Computed values

r2SCAN+U run on Cs2VOF4·H2O [C2/c] finished: H 1s orbital occupancy per atom = 0.3, centre of gravity of the occupied H 1s states with respect to the top of the valence band = -8.64 eV, F 2p orbital occupancy per atom = 5.7, centre of gravity of the occupied F 2p states with respect to the top of the valence band = -4.22 eV
DFT-r2SCAN run on RbK2VO4 [I-42m] finished: Rb 4p orbital occupancy per atom = 6.0, centre of gravity of the occupied Rb 4p states with respect to the top of the valence band = -9.69 eV, K 3p orbital occupancy per atom = 6.0, centre of gravity of the occupied K 3p states with respect to the top of the valence band = -11.68 eV, V 3d orbital occupancy per atom = 3.0, centre of gravity of the occupied V 3d states with respect to the top of the valence band = -2.38 eV
DFT-r2SCAN run on HfLa3P5 [P63/mcm, hexagonal] finished: La 5d orbital occupancy per atom = 2.0, La 4f orbital occupancy per atom = 0.2, lanthanum 4f band centre (filled states only, Fermi level at zero) = -1.54 eV, Hf 5d orbital occupancy per atom = 2.9, P 3p orbital occupancy per atom = 3.7, phosphorus 3p band centre (filled states only, Fermi level at zero) = -2.30 eV
DFT-r2SCAN run on NaLi4F6 [Cmcm] finished: F 2p orbital occupancy per atom = 5.7, fluorine 2p band centre (filled states only, Fermi level at zero) = -1.26 eV
r2SCAN+rVV10 run on Bi4PtPd [P21/c, monoclinic] finished: Bi 6p orbital occupancy per atom = 3.1, bismuth 6p band centre (filled states only, Fermi level at zero) = -2.91 eV
DFT-r2SCAN run on Ga2ZnPdCa [I-4m2, tetragonal] finished: Pd 4d orbital occupancy per atom = 9.4, palladium 4d band centre (filled states only, Fermi level at zero) = -3.29 eV, Zn 3d orbital occupancy per atom = 9.9, zinc 3d band centre (filled states only, Fermi level at zero) = -7.52 eV, Ga 4s orbital occupancy per atom = 1.4, gallium 4s band centre (filled states only, Fermi level at zero) = -6.62 eV
r2SCAN+U run on Np2K5F12 [P-1, triclinic] finished: F 2p orbital occupancy per atom = 5.6, fluorine 2p band centre (filled states only, Fermi level at zero) = -5.33 eV
DFT-r2SCAN run on GaHoO3 [Pnma, orthorhombic] finished: O 2p orbital occupancy per atom = 4.9, centre of gravity of the occupied O 2p states with respect to the top of the valence band = -1.74 eV